Simulation summary

r2SCAN+rVV10 predicts that BaAc5Te8 [I-4] has an elongation of the crystal's equilibrium form of 1, an ECS flatness of 1, an area-averaged γ of the equilibrium crystal shape (ECS) of 0.66 J/m2, a formation energy at a particle size of 5 nm of -1.762 eV per atom, a Wulff shape sphericity Ψ of 0.97 and an area fraction of {001} facets in the Wulff shape of 4.9 %.

r2SCAN+rVV10 predicts that tetragonal Ga<sub>4</sub>Ag<sub>8</sub>Sr [I4/mmm] has an elongation of the crystal's equilibrium form of 1, an ECS flatness of 1.094, a fractional area of the dominant set of symmetry-equivalent faces on the Wulff polyhedron of 33 %, an area-averaged γ of the equilibrium crystal shape (ECS) of 1.10 J/m2, a formation energy at a particle size of 5 nm of 0.014 eV per atom and a Wulff shape sphericity Ψ of 0.97.

r2SCAN+rVV10 predicts that orthorhombic PbCa<sub>3</sub>Se<sub>4</sub> [Pmmm] has an elongation of the crystal's equilibrium form of 1.01, an ECS flatness of 1.03, a fractional area of the dominant set of symmetry-equivalent faces on the Wulff polyhedron of 60 %, an area-averaged γ of the equilibrium crystal shape (ECS) of 0.51 J/m2, a formation energy at a particle size of 5 nm of -1.780 eV per atom and a Wulff shape sphericity Ψ of 0.82.

r2SCAN+rVV10 predicts that LuCoIn4Sn [P4/mmm] has an elongation of the crystal's equilibrium form of 1, an ECS flatness of 1.16, an area-averaged γ of the equilibrium crystal shape (ECS) of 0.876 J/m2 and a formation energy at a particle size of 5 nm of -0.072 eV per atom.

DFT-r2SCAN predicts that pyrochlore Mn<sub>2</sub>Sb<sub>2</sub>O<sub>7</sub> has an elongation of the crystal's equilibrium form of 1 and an ECS flatness of 1.

DFT-r2SCAN gives orthorhombic Hf<sub>3</sub>CN<sub>2</sub> [Immm] an elongation of the crystal's equilibrium form of 1.01, an ECS flatness of 1.019, an area-averaged γ of the equilibrium crystal shape (ECS) of 1.81 J/m2, a formation energy at a particle size of 5 nm of -1.486 eV per atom and a Wulff shape sphericity Ψ of 0.82.

r2SCAN+rVV10 gives zincblende BiGa [F-43m] an elongation of the crystal's equilibrium form of 1, an ECS flatness of 1, an area-averaged γ of the equilibrium crystal shape (ECS) of 0.535 J/m2, a formation energy at a particle size of 5 nm of 0.141 eV per atom and a Wulff shape sphericity Ψ of 0.92.

r2SCAN+rVV10 predicts that hexagonal Al<sub>5</sub>Mg<sub>3</sub>Sr<sub>4</sub> [P6<sub>3</sub>/mmc] has an elongation of the crystal's equilibrium form of 1, an ECS flatness of 1.04, a fractional area of the dominant set of symmetry-equivalent faces on the Wulff polyhedron of 39 %, an area-averaged γ of the equilibrium crystal shape (ECS) of 0.84 J/m2, a formation energy at a particle size of 5 nm of -0.053 eV per atom and a Wulff shape sphericity Ψ of 0.97.

DFT-r2SCAN gives monoclinic Co<sub>3</sub>Ca<sub>2</sub>O<sub>8</sub> [C2/m] an elongation of the crystal's equilibrium form of 1.16, an ECS flatness of 1.112, a fractional area of the dominant set of symmetry-equivalent faces on the Wulff polyhedron of 32 %, an area-averaged γ of the equilibrium crystal shape (ECS) of 1.02 J/m2, a formation energy at a particle size of 5 nm of -1.758 eV per atom and a Wulff shape sphericity Ψ of 0.92.

r2SCAN+rVV10 predicts that tetragonal Ga<sub>3</sub>CuAs<sub>2</sub>Se<sub>2</sub> [P-4m2] has an elongation of the crystal's equilibrium form of 1, an ECS flatness of 1.68, a fractional area of the dominant set of symmetry-equivalent faces on the Wulff polyhedron of 49 %, an area-averaged γ of the equilibrium crystal shape (ECS) of 0.70 J/m2, a formation energy at a particle size of 5 nm of -0.364 eV per atom and a Wulff shape sphericity Ψ of 0.899.

DFT-r2SCAN predicts that Zr4SnC2 [Cmcm] has an elongation of the crystal's equilibrium form of 1.06, an ECS flatness of 1, a fractional area of the dominant set of symmetry-equivalent faces on the Wulff polyhedron of 46 %, an area-averaged γ of the equilibrium crystal shape (ECS) of 1.699 J/m2, a formation energy at a particle size of 5 nm of -0.541 eV per atom and a Wulff shape sphericity Ψ of 0.90.

DFT-r2SCAN gives MnP-type IrSi [Pnma] an elongation of the crystal's equilibrium form of 1.01, an ECS flatness of 1.34, a fractional area of the dominant set of symmetry-equivalent faces on the Wulff polyhedron of 39 %, an area-averaged γ of the equilibrium crystal shape (ECS) of 1.975 J/m2, a formation energy at a particle size of 5 nm of -0.506 eV per atom and a Wulff shape sphericity Ψ of 0.93.